{"formula": "HgIn₄P₄Se", "sg": "R3m", "xc": "PET-OMat-S (machine-learned potential)", "incompressibility [GPa]": 55}
{"formula": "AgAl₂Zr", "sg": "P4/mmm", "xc": "PET-OMAD-S (machine-learned potential)", "incompressibility [GPa]": 105}
{"formula": "Na2MoO2Te2", "sg": "C2/c", "xc": "DFT-r2SCAN", "incompressibility [GPa]": 14}
{"formula": "Pb2CdSnSe4", "sg": "R3m", "xc": "DFT-PBEsol", "incompressibility [GPa]": 58}
{"formula": "N₃NbTi₂", "sg": "I4/mmm", "xc": "DFT-PBEsol", "incompressibility [GPa]": 311}
{"formula": "Be₂MgSe₄Zn", "sg": "I-4", "xc": "SG4", "incompressibility [GPa]": 67}
{"formula": "InN₄ScY₂", "sg": "C2/m", "xc": "PET-OMat-S (machine-learned potential)", "incompressibility [GPa]": 166}
{"formula": "As₂EuSb₂Sr", "sg": "Pm", "xc": "MACE-MPA-0 (machine-learned potential)", "incompressibility [GPa]": 35}
{"formula": "CTiV", "sg": "P-3m1", "case": "2 + 2 superlattice", "xc": "PET-MAD-S 1.6 (machine-learned potential)", "incompressibility [GPa]": 160}
{"formula": "TiW₃", "sg": "Fm-3m", "xc": "DFT-PBEsol", "incompressibility [GPa]": 267}
{"formula": "GaAl2B2As5", "sg": "Imm2", "xc": "DFT-PBEsol", "incompressibility [GPa]": 90}
{"formula": "CsScCdCl6", "sg": "P312", "xc": "DFT-PBEsol", "incompressibility [GPa]": 16}
{"formula": "NiPtTa₆", "sg": "Pm-3", "xc": "DFT-PBEsol", "incompressibility [GPa]": 232}
{"formula": "Ge₅Si", "sg": "P2₁", "xc": "GFN1-xTB (tight binding)", "incompressibility [GPa]": 59}
{"formula": "AlLi₂Zn₃", "sg": "R-3m", "xc": "DFT-PBEsol", "incompressibility [GPa]": 58}
{"formula": "CaGa₂O₄", "sg": "P2₁", "xc": "SevenNet-0+D3(BJ) (machine-learned potential)", "incompressibility [GPa]": 53}
{"formula": "Al₃CuRu₂", "sg": "Cmmm", "xc": "PET-OMat-S (machine-learned potential)", "incompressibility [GPa]": 169}
{"formula": "GeO₆SeSr", "sg": "P312", "xc": "DFT-PBEsol", "incompressibility [GPa]": 115}
{"formula": "MgPbSSe", "sg": "C2/m", "xc": "DFT-PBEsol", "incompressibility [GPa]": 62}
{"formula": "CGe₂LaMo₂", "sg": "P4/mmm", "xc": "DFT-PBEsol", "incompressibility [GPa]": 170}
{"formula": "Al₅NbTi₂", "sg": "Pmm2", "xc": "DFT-PBEsol", "incompressibility [GPa]": 124}
{"formula": "YInSb2S8", "sg": "C2/m", "xc": "SevenNet-l3i5+D3(BJ) (machine-learned potential)", "remark": "doubtful: it relaxed to a cell whose proportions differ from the given one's by over 8%", "incompressibility [GPa]": 44}
{"formula": "VFe3", "sg": "Pm-3m", "xc": "SevenNet-0 (machine-learned potential)", "incompressibility [GPa]": 163}
{"formula": "Ta4AlGe", "sg": "I422", "xc": "PET-MAD-S 1.6 (machine-learned potential)", "incompressibility [GPa]": 173}
{"formula": "Cl₆NiPd", "sg": "R-3", "xc": "DFT-PBEsol", "remark": "not the ground state", "incompressibility [GPa]": 41}
{"formula": "AgGaLaNi", "sg": "R3m", "xc": "SevenNet-0 (machine-learned potential)", "incompressibility [GPa]": 72}
{"formula": "Hg₃Mg₃S₄Se₂", "sg": "P3m1", "xc": "PET-OMAD-S+D3(BJ) (machine-learned potential)", "incompressibility [GPa]": 57}
{"formula": "Al₅As₄P", "sg": "Imm2", "xc": "GFN1-xTB (tight binding)", "incompressibility [GPa]": 68}
{"formula": "CGd₃Sc", "sg": "Pm-3m", "xc": "DFT-HSE06", "incompressibility [GPa]": 66}
{"formula": "CaBiSbTiO6", "sg": "R3", "xc": "MACE-MPA-0 (machine-learned potential)", "remark": "doubtful: the cell is unstable against strain in DFT", "incompressibility [GPa]": 48}
{"formula": "As₂Cr", "sg": "Pnnm", "xc": "DFT-PBEsol", "remark": "not the ground state", "incompressibility [GPa]": 118}
{"formula": "I₆K₂RbY", "sg": "R3", "xc": "PET-MAD-S 1.6 (machine-learned potential)", "incompressibility [GPa]": 11}